DFT results

1. isolated neutral F–Ge atom pair, lowest-energy electronic solution found, interaction potential in units of the bare nucleus–nucleus Coulomb energy: scalar-relativistic r2SCAN (remark: not checked against measurements) interatomic screening function at 0.45 Å separation 0.0850, interatomic screening function at 0.5 Å separation 0.0690, interatomic screening function at 0.6 Å separation 0.0470, interatomic screening function at 0.7 Å separation 0.0329, interatomic screening function at 0.8 Å separation 0.0226, interatomic screening function at 0.9 Å separation 0.0145
2. Si(100)-(2×1), with one Cl on each dimer atom, surface Si atom (bonded to Cl and 2 Si, and to C of the adsorbate; 1.8 Å below the adsorbate-free surface's top heavy atom) beside reacted EtCOOH (inserted into a surface Si-Si bond), coverage 0.85 per nm²: PBEsol ΔSCF on r2SCAN+rVV10 geometries (remark: other products may be lower) Si 2p3/2 core-electron binding energy (CEBE) from the adsorbate-free substrate's vacuum level on a scale anchored to one measured line 105.84 eV, Si 2p3/2 CLS relative to the substrate component 0.84 eV
3. amorphous In-Ga-Zn oxide (In:Ga:Zn = 2:1:3), In atom (bonded to 6 O; 2.74 Å from the defect) (the higher in shift of 2 such) at interstitial H (charge -1; as a hydroxyl; nearest metals Zn at 2.4 Å, Ga at 2.5 Å, In at 2.7 Å, In at 2.7 Å and In at 2.7 Å): DFT-r2SCAN (remark: not checked against measurements; a learned potential made the glass; metals trap two of the electrons, and in HSE06 such forms are almost never as stable as charge +1; includes a lasting rearrangement of the glass; without the cell's charged background, about 0.2 eV higher per unit of positive charge; with the core hole its sign may differ) initial-state In 1s binding energy relative to the average for indium in the defect-free film 0.09 eV, initial-state indium 1s core-electron binding energy minus that of the same atom without the defect -0.11 eV
4. bare W(110), Mo(CO)6 adsorbed on a full inhibitor layer of 1-hexyne (bound by BuCCH → C6H9* + ½ H2; 5.4 per nm²), 1.48 nm² cell, gas at 10 Pa: transition-state theory on optB88-vdW//r2SCAN+rVV10 (remark: not checked against measurements; with estimated vibrations) log10(equilibrium coverage) of the molecularly adsorbed species at 250 °C, as a fraction of sites and with reactions neglected -7.7
5. amorphous-phase Ga$_{2}$O$_{3}$, Ga atom (bonded to 4 O at 1.81 to 1.90 Å), defect-free, melt-quenched sample 3: DFT-r2SCAN (remark: such values missed their lab check; a learned potential made the glass) ⁷¹Ga NMR quadrupolar coupling parameter C_Q -21.6 MHz, EFG asymmetry parameter η 0.32
6. polar orthorhombic (Pca21) HfO2 with Mg on 3.12% of the cation sites and compensating vacancies on 1.56% of the O sites, (111) film at +3% biaxial strain, one quasi-random Hf31MgO63 cell, single domain, axis 1 the long one and 3 along the polarization as counted from fluorite: DFT-PBEsol (remark: not checked against measurements) e31 piezoelectric coefficient -3.00 C/m2, e32 piezoelectric coefficient -1.90 C/m2, e15 piezoelectric coefficient -0.46 C/m2, e24 piezoelectric coefficient 0.78 C/m2
7. vitreous Na$_{2}$Si$_{2}$O$_{5}$, reaction Si-O + H2O → Si-OH + H-O of one molecule with one Si-O bond, local environment of one typical 1.58 Å bond: 4 O around the attacked Si, 1 Si and 3 Na around the departing O, with angles of 92°, 108° and 132° to the bond at the latter: PBE0-D3(BJ) on r2SCAN+rVV10 geometries (remark: not checked against measurements; a learned potential made the glass; other bonds change too; the search is unsure in glasses with a metal) ΔE(free molecule + empty glass → pre-reaction complex) 0.23 eV
8. [CeBr(H$_{2}$O)$_{8}$]²⁺(aq), tricapped trigonal prismatic, doublet: B3LYP-D4/C-PCM with no outer waters Ce–Br bond distance 3.121 angstrom, length of the shortest Ce–OH₂ bond 2.582 angstrom, longest Ce–water bond distance 2.621 angstrom
9. the reaction CH3N(CH3)CHCH(CH3)O* → CH3CHCHN(CH3)CH3* + O* on Ni/Si-terminated NiSi(111): r2SCAN+rVV10//rev-vdW-DF2 (remark: the same calculation in rev-vdW-DF2 missed its lab check) activation barrier relative to the adsorbed reactant 1.07 eV
10. Nb-decorated Mo(110)–bcc Ta(110) coincidence interface, 1 solute per 0.63 nm², 9:8 surface unit cell match, twist angle 19.5°, Ta strain 1.1% and 1.1%: DFT-PBEsol (remark: the same calculation in r2SCAN missed its lab check; an idealized interface, with no sites tried inside the Ta; an atom of the conductor has entered the other material) solute-induced change in the work of separation per solute atom in the Rice-Wang model, solute on the Ta side after fracture (negative = embrittling) 1.68 eV
11. dissociative attachment process e + TeHCl → H⁻ + TeCl in the gas phase: B2GP-PLYP-D3(BJ)//ωB97X-D3(BJ) (remark: not checked against measurements) 0 K thermochemical threshold energy 1.97 eV
12. decomposition of adsorbed CHCCCHCC to adsorbed CCCHCC and adsorbed CH on the Ru(10$\bar{1}$1) surface: r2SCAN+rVV10//rev-vdW-DF2 (remark: the same calculation in rev-vdW-DF2 missed its lab check; no saddle, as the path falls straight to the products) maximum energy along the proposed reaction path, relative to the adsorbed reactant 0.95 eV
13. dried a-SiO$_{2}$ slab with a free OH coverage of 1.4 nm⁻² and strained Si exposed at the surface, surface Si atom (bonded to 3 O, and to Cl of the adsorbate; 1.5 Å below the adsorbate-free surface's top heavy atom) beside reacted ZrCl4 (split into Cl3Zr (on O) and Cl (on Si)), adsorption density 0.69 nm⁻²: r2SCAN on r2SCAN+rVV10 geometries (remark: one small patch, and a learned potential made the glass; the surface is metastable, as it has a lower form; other products may be lower) ground-state partial charge on Si from Bader analysis 3.17 e, Si Bader charge (core-hole state, incl. hole charge) 3.24 e
14. W-Al compound WAl$_{5}$ (No. 182), (0001) surface plane, outer planes as cut: Al2W/Al3/Al2W/Al3 at depths of 0.0/2.2/4.4/6.6 Å: RPBE//rev-vdW-DF2 (remark: not checked against measurements) surface energy σ (at mid-range chemical potentials) 1.80 J/m^2
15. isolated neutral Mn–Zr atom pair, lowest electronic state found, head-on collision, vs. center-of-mass energy: scalar-relativistic MP2 (remark: not checked against measurements; less sure, as one determinant describes the pair poorly; far from CCSD(T), as second order isn't enough) r$_{min}$ at 3 eV 1.376 angstrom, r$_{min}$ at 10 eV 1.313 angstrom
16. formation of Nb((CH$_{3}$)$_{3}$CNH)(N(CH$_{3}$)$_{2}$)3(NH$_{2}$) from Nb((CH$_{3}$)$_{3}$CN)(N(CH$_{3}$)$_{2}$)3 and NH$_{3}$ in the gas phase: ωB97M-V//ωB97X-D3(BJ) (remark: not checked against measurements) enthalpic barrier at 298 K from infinitely separated reactants along the singlet reaction path 73.7 kJ mol⁻¹
17. gas-phase reaction Te(OMe)2 + NH3 → Te(NH2)(OMe) + MeOH: r2SCAN-D4//PBE0-D3(BJ) (remark: not checked against measurements) enthalpy change of the reaction at 298 K 8.6 kJ mol⁻¹
18. Sr on the Zr sublattice at the 180° domain boundary on (010) in polar orthorhombic ZrO$_{2}$ (Pca2_1, No. 29), opposite tetragonal-mode signs in the two domains, no polar-layer offset (locally Pbca), q = -2, defect at nonpolar parent coordinates (0, 0, 0), 54 Å² of DW per defect: LDA on r2SCAN+rVV10 geometries (remark: not checked against measurements; uncorrected for its images' field, which can attract the wall) binding energy of the defect to the domain wall, positive for attraction 0.093 eV, magnitude of ΔE between the domains on either side of the wall 0.000 eV
19. elementary step BH$_{2}$* + * → BH* + H* on Mo(111): harmonic transition-state theory on RPBE//rev-vdW-DF2 decadic logarithm of the forward rate coefficient in s⁻¹ at 200 °C 8.7, decadic logarithm of the forward rate coefficient in s⁻¹ at 300 °C 9.5, decadic logarithm of the forward rate coefficient in s⁻¹ at 400 °C 10.1, 300 °C reverse rate constant per site at unit coverages, log10(k/s⁻¹) 8.5
20. yttrium aluminum nitride YAl$_{3}$N$_{4}$ (No. 8), substitutional hydrogen on the nitrogen site, ordered alloy, Wyckoff position 2a, neighbors: 2 Al + 2 Y, mean distance 1.99 Å: DD-RSH-CAM (2+/+) defect level above the top of the valence band 2.46 eV, (2+/+) defect level below the bottom of the conduction band 1.81 eV, (+/0) defect level above the top of the valence band 2.86 eV, (+/0) defect level below the bottom of the conduction band 1.41 eV
21. monoclinic hafnia (No. 14), substitutional sulfur on the oxygen site, O site with Hf coordination number 3 and average bond distance 2.08 Å, supercell moment 1 μB for charge +5, 0 μB for charge +4: DD-r2SCAN (remark: it has rearranged away from the named sites; one charge is never the lowest (negative U); the same atoms are lower as another defect; an unsure charge correction; such values missed their lab check) full width at half maximum of the emission band at 0 K for electron capture at charge +5 0.50 eV
22. amorphous-phase InGaZnO$_{4}$, O atom (bonded to 1 Ga and 2 Zn; 3.12 Å from the defect) at an O vacancy (charge 0; the missing O was bonded to 1 Ga and 2 Zn; nearest metals Zn at 1.6 Å, Ga at 1.7 Å, Zn at 1.8 Å, Zn at 2.7 Å and Zn at 3.3 Å): LAK on r2SCAN geometries (remark: such values missed their lab check; a learned potential made the glass) C_Q(¹⁷O) 4.38 MHz
23. amorphous In-Ga-Zn-O (In:Ga:Zn = 3:2:1), In atom (bonded to 5 O; 3.62 Å from the defect) at an O vacancy (charge +2; the missing O was bonded to 2 In and 1 Ga; nearest metals In at 2.2 Å, Ga at 2.3 Å, In at 2.6 Å, In at 3.0 Å and Ga at 3.4 Å): DFT-r2SCAN (remark: not checked against measurements; a learned potential made the glass; without the cell's charged background, about 0.2 eV higher per unit of positive charge; with the core hole its sign may differ) initial-state In 1s binding energy relative to the average for indium in the defect-free film 0.10 eV, initial-state indium 1s core-electron binding energy minus that of the same atom without the defect -0.07 eV
24. V_O in amorphous In-Ga-Zn-O (In:Ga:Zn = 1:2:1 at. ratio), simulation cell of 171 atoms, sample ID 3: DFT-HSE06 (remark: a learned potential made the glass; not checked against measurements; the RPA puts such levels lower in energy; corrected for the glass's own relaxation) (+2/0) charge transition level below the conduction band minimum, between the most stable site of each charge state -0.03 eV
25. Pd-Zn compound Pd$_{2}$Zn (No. 62): rev-vdW-DF2 (remark: not checked against measurements; counts from a falsely ferromagnetic state of an element) ΔG$_{f}$(200 °C), harmonic approximation -0.448 eV per atom, ΔG$_{f}$(300 °C), harmonic approximation -0.446 eV per atom, ΔG$_{f}$(400 °C), harmonic approximation -0.444 eV per atom
26. AlH$_{2}$(N(CH$_{3}$)$_{3}$) adsorption on Al/Ir-terminated IrAl(110): r2SCAN+rVV10//rev-vdW-DF2 (remark: the same calculation in rev-vdW-DF2 missed its lab check; a bond is so stretched that an adsorbate may be little more than its pieces; some starts fell apart, so it may be short-lived) formation energy relative to Al(s), CH$_{4}$(g), NH$_{3}$(g) and H$_{2}$(g) -0.68 eV
27. bare rutile SnO2(110), ligand transfer O* + SO2Cl2 → O-SO2Cl* + Cl*, which hands Cl to a top Sn atom (originally bonded to 5 O), 1.29 nm² cell: r2SCAN+rVV10 (remark: not checked against measurements; sensitive to the slab's thickness) adsorption energy before reaction (negative if bound) -1.24 eV, reaction energy relative to the separated reactants -2.49 eV, ΔE$_{rxn}$ (separated reactants → product, most favourable site found) -3.05 eV
28. SiGe (F-43m) with Bi replacing 1.56% of the Si atoms (3.7×10²⁰ cm⁻³), chemically ordered alloy, periodic neutral impurities, r2SCAN lattice of the undoped host, spin-orbit coupling neglected: DFT-r2SCAN (remark: not checked against measurements) calculated undoped host band gap 0.774 eV
29. the gas-phase dissociative ionization e⁻ + ReCl3 → ReCl2 + Cl⁺ + 2 e⁻: ωB97M-V//ωB97X-D3(BJ) (remark: not checked against measurements) 0 K thermochemical threshold energy 16.31 eV
30. V_O near the a-HfO$_{2}$/a-In$_{2}$O$_{3}$ interface, 0.3 Å from interface 2 in a-In$_{2}$O$_{3}$, coordinated by 2 Hf and 2 In: HISS (remark: one site in one model; one charge is only metastable; the defect moves or rebonds away from this site; not converged with the cell's size; a lower structure may be missing; the same calculation in HSE06 missed its lab check) ε(+2/0) − E$_{VBM}$, a-In$_{2}$O$_{3}$ 4.09 eV
31. MoO(OH)* → MoO* + OH* on hex. MoSi$_{2}$(10$\bar{1}$1) (Si-term.): rev-vdW-DF2 (remark: this method puts whole depositions too far uphill) ΔE of reaction with adsorbates at infinite separation 0.26 eV
32. rhodium aluminide (RhAl) (No. 221), substitutional tungsten on the rhodium site: RPBE + defect scattering theory (remark: not checked against measurements) residual resistivity increase per at.% of defects, dilute limit 15.5 μΩ cm per at.%